monoclinic Si2Se3O (space group C2, monoclinic) | r2SCAN meta-GGA | ε∞ (isotropic average) 4.797 | direction-averaged n(0) 2.190